DFT results

| Crystal | Case | Functional | Remark | Result |
|---|---|---|---|---|
| non-crystalline In–Ga–Zn oxide with [In]:[Ga]:[Zn] = 3:1:2 | O atom (bonded to 2 In and 1 Ga; 3.79 Å from the defect) at interstitial H (charge -1; as a hydroxyl; nearest metals Zn at 2.4 Å, Zn at 2.5 Å, Ga at 2.9 Å, Ga at 3.2 Å and In at 3.3 Å) | r2SCAN | not checked against measurements; a learned potential made the glass; it may ionize in a larger cell; metals trap two of the electrons, and in HSE06 such forms are almost never as stable as charge +1; includes a lasting rearrangement of the glass; without the cell's charged background, about 0.2 eV higher per unit of positive charge; with the core hole its sign may differ | initial-state O 1s binding-energy shift (relative to its element's mean in the defect-free film) -0.09 eV; initial-state O 1s binding-energy shift (relative to the same atom without the defect) -0.06 eV |
| amorphous InGaZnO4 (a-InGaZnO4) | O atom (bonded to 1 In and 3 Ga; to 1 In and 2 Ga without the defect; 3.43 Å from the defect) at an O vacancy holding one H (charge -1; as H on metal; the missing O was bonded to 1 In, 1 Ga and 1 Zn; nearest metals Ga at 1.7 Å, Zn at 1.7 Å, In at 2.4 Å, Ga at 2.6 Å and In at 2.9 Å) | r2SCAN | not checked against measurements; a learned potential made the glass; it may ionize in a larger cell; metals trap two of the electrons, and in HSE06 such forms are almost never as stable as charge +1; without the cell's charged background, about 0.2 eV higher per unit of positive charge; with the core hole its sign may differ | initial-state O 1s binding-energy shift (relative to its element's mean in the defect-free film) -0.16 eV; initial-state O 1s binding-energy shift (relative to the same atom without the defect) -0.05 eV |
| non-crystalline In–Ga–Zn oxide with [In]:[Ga]:[Zn] = 1:2:1 | O atom (bonded to 1 In, 1 Ga and 1 Zn; 2.20 Å from the defect) at interstitial H (charge +1; as a hydroxyl; nearest metals Ga at 2.5 Å, Ga at 2.5 Å, Zn at 2.9 Å, In at 3.0 Å and In at 4.0 Å) | r2SCAN | not checked against measurements; a learned potential made the glass; includes a lasting rearrangement of the glass; without the cell's charged background, about 0.2 eV higher per unit of positive charge; with the core hole its sign may differ | initial-state O 1s binding-energy shift (relative to its element's mean in the defect-free film) 0.23 eV; initial-state O 1s binding-energy shift (relative to the same atom without the defect) 0.29 eV |
| amorphous In-Ga-O with In:Ga = 1:1 | O atom (bonded to 1 In and 2 Ga; 1.59 Å from the defect) at interstitial H (charge +1; as a hydroxyl; nearest metals Ga at 2.4 Å, In at 2.6 Å, In at 2.6 Å, In at 2.7 Å and In at 2.9 Å) | r2SCAN | not checked against measurements; a learned potential made the glass; without the cell's charged background, about 0.2 eV higher per unit of positive charge; with the core hole its sign may differ | initial-state O 1s binding-energy shift (relative to its element's mean in the defect-free film) 0.16 eV; initial-state O 1s binding-energy shift (relative to the same atom without the defect) 0.41 eV |
| amorphous Ga-Zn-O with Ga:Zn = 1:1 | O atom (bonded to 2 Ga and 2 Zn; to 2 Ga and 1 Zn without the defect; 3.81 Å from the defect) at an O vacancy (charge +2; the missing O was bonded to 1 Ga and 3 Zn; nearest metals Ga at 2.2 Å, Zn at 2.7 Å, Zn at 2.8 Å, Zn at 2.8 Å and Zn at 3.1 Å) | r2SCAN | not checked against measurements; a learned potential made the glass; includes a lasting rearrangement of the glass; without the cell's charged background, about 0.2 eV higher per unit of positive charge; with the core hole its sign may differ | initial-state O 1s binding-energy shift (relative to its element's mean in the defect-free film) 0.10 eV; initial-state O 1s binding-energy shift (relative to the same atom without the defect) 0.57 eV |
| non-crystalline In–Ga–Zn oxide with [In]:[Ga]:[Zn] = 5:1:6 | O atom (bonded to 1 In and 3 Zn; 3.81 Å from the defect) at an O vacancy (charge +2; the missing O was bonded to 1 In, 1 Ga and 2 Zn; nearest metals Zn at 1.9 Å, Zn at 2.2 Å, Ga at 2.4 Å, In at 2.6 Å and Zn at 3.1 Å) | r2SCAN | not checked against measurements; a learned potential made the glass; without the cell's charged background, about 0.2 eV higher per unit of positive charge; with the core hole its sign may differ | initial-state O 1s binding-energy shift (relative to its element's mean in the defect-free film) 0.27 eV; initial-state O 1s binding-energy shift (relative to the same atom without the defect) -0.20 eV |
| amorphous In-Zn-O with In:Zn = 2:1 | O atom (bonded to 2 In and 2 Zn; 3.92 Å from the defect) at two interstitial H from a split H2 (charge 0; as one H on metal and a hydroxyl; the metals nearest to either H are Zn at 1.8 Å, In at 2.0 Å, Zn at 2.5 Å, In at 2.6 Å and In at 2.6 Å) | r2SCAN | not checked against measurements; a learned potential made the glass; with the core hole its sign may differ | initial-state O 1s binding-energy shift (relative to its element's mean in the defect-free film) -0.16 eV; initial-state O 1s binding-energy shift (relative to the same atom without the defect) 0.02 eV |
| amorphous Ga-Zn-O with Ga:Zn = 5:1 | O atom (neighbours Ga at 1.82 Å (which has 4 O), Ga at 1.91 Å (5 O), Ga at 2.01 Å (6 O)), no defects, quench #7 | r2SCAN | not checked against measurements; a learned potential made the glass | initial-state O 1s binding-energy shift (relative to its element's mean in the defect-free film) -0.52 eV |
| amorphous In-Zn-O with In:Zn = 5:1 | O atom (bonded to 4 In; 2.90 Å from the defect) at interstitial H (charge -1; as H on metal; nearest metals In at 1.9 Å, In at 1.9 Å, In at 3.1 Å, In at 3.3 Å and Zn at 3.4 Å) | r2SCAN | not checked against measurements; a learned potential made the glass; usually not the lowest form at this charge; without the cell's charged background, about 0.2 eV higher per unit of positive charge; with the core hole its sign may differ | initial-state O 1s binding-energy shift (relative to its element's mean in the defect-free film) -0.32 eV; initial-state O 1s binding-energy shift (relative to the same atom without the defect) -0.17 eV |
| amorphous In-Ga-O with In:Ga = 1:5 | O atom (bonded to 3 Ga; 2.90 Å from the defect) at an O vacancy holding one H (charge +1; as H on metal; the missing O was bonded to 1 In and 2 Ga; nearest metals Ga at 1.6 Å, Ga at 2.0 Å, In at 2.5 Å, Ga at 3.3 Å and Ga at 3.6 Å) | r2SCAN | not checked against measurements; a learned potential made the glass; without the cell's charged background, about 0.2 eV higher per unit of positive charge; with the core hole its sign may differ | initial-state O 1s binding-energy shift (relative to its element's mean in the defect-free film) 0.54 eV; initial-state O 1s binding-energy shift (relative to the same atom without the defect) 0.25 eV |
| non-crystalline In–Ga–Zn oxide with [In]:[Ga]:[Zn] = 1:4:1 | O atom (bonded to 1 In, 2 Ga and 1 Zn; to 1 In, 1 Ga and 1 Zn without the defect; 2.41 Å from the defect) at interstitial H (charge -1; as H on metal; nearest metals Zn at 1.7 Å, Zn at 1.7 Å, Ga at 2.6 Å, Ga at 3.1 Å and In at 3.3 Å) | r2SCAN | not checked against measurements; a learned potential made the glass; usually not the lowest form at this charge; without the cell's charged background, about 0.2 eV higher per unit of positive charge; with the core hole its sign may differ | initial-state O 1s binding-energy shift (relative to its element's mean in the defect-free film) 0.13 eV; initial-state O 1s binding-energy shift (relative to the same atom without the defect) -0.05 eV |
| non-crystalline In–Ga–Zn oxide with [In]:[Ga]:[Zn] = 3:2:1 | O atom (bonded to 3 In and 1 Ga; 3.61 Å from the defect) at an O vacancy holding one H (charge -1; as H on metal; the missing O was bonded to 2 In and 1 Ga; nearest metals Ga at 1.7 Å, In at 1.8 Å, In at 2.2 Å, Ga at 3.1 Å and Ga at 3.4 Å) | r2SCAN | not checked against measurements; a learned potential made the glass; it may ionize in a larger cell; metals trap two of the electrons, and in HSE06 such forms are almost never as stable as charge +1; without the cell's charged background, about 0.2 eV higher per unit of positive charge; with the core hole its sign may differ | initial-state O 1s binding-energy shift (relative to its element's mean in the defect-free film) -0.19 eV; initial-state O 1s binding-energy shift (relative to the same atom without the defect) 0.08 eV |